Computed values

[HSE06] As1 Cd2 N3 Si2 (C2) (remark: doubtful: it includes the strain energy of another functional's geometry): ΔE_f = -0.37 eV atom⁻¹
[PBEsol] AlRhPdZn (F-43m): ΔE_f = -0.77 eV atom⁻¹
[PBEsol] C1 N3 Ta1 Zr3 (Pmm2): ΔE_f = -1.55 eV atom⁻¹
[LDA] LiNbO3-type ZnGeO3 (R3c) (remark: doubtful: it includes the strain energy of another functional's geometry): ΔE_f = -1.88 eV atom⁻¹
[r²SCAN+rVV10] B4 Co1 Fe4 Ni1 (C2/m): ΔE_f = -0.19 eV atom⁻¹
[PET-OMat-S (machine-learned potential)] AuNi2In (I-4m2): ΔE_f = -0.05 eV atom⁻¹
[PET-OMat-S (machine-learned potential)] Cu2 Mg3 Sr1 (P6/mmm): ΔE_f = -0.08 eV atom⁻¹
[r²SCAN] Ba2 S6 Ti1 Zr1 (Fm3̄m): ΔE_f = -2.03 eV atom⁻¹
[PET-OMat-S (machine-learned potential)] Ga1 Nb2 Pb1 Sb2 (P4̄m2): ΔE_f = -0.07 eV atom⁻¹
[PET-OMat-S (machine-learned potential)] Ca1 Ga1 Ge1 Rh2 (I4mm): ΔE_f = -0.75 eV atom⁻¹
[PBEsol] Al2 Mg1 O6 Ti1 (R3̄): ΔE_f = -2.97 eV atom⁻¹
[r²SCAN] ordered Hf₀.₅Ti₂.₅In (Cmmm): ΔE_f = -0.16 eV atom⁻¹